Simulation summary

| compound | case | functional | remark | result |
|---|---|---|---|---|
| isolated neutral Re–Ir atom pair | lowest state found, referenced to the free atoms | scalar-relativistic CCSD(T) | not checked against measurements; lacks spin-orbit coupling, which matters here; less sure, as one determinant describes the pair poorly | V(r = 1.3 Å) 64.48 eV; V(r = 2 Å) -2.348 eV |
| isolated neutral Re–Tl atom pair | lowest state found, referenced to the free atoms | scalar-relativistic ωB97M-V | not checked against measurements | V(r = 0.45 Å) 7972.8 eV; V(r = 0.5 Å) 5540.3 eV; V(r = 0.6 Å) 2856.6 eV; V(r = 0.7 Å) 1590.3 eV; V(r = 0.8 Å) 925.2 eV; V(r = 0.9 Å) 557.0 eV |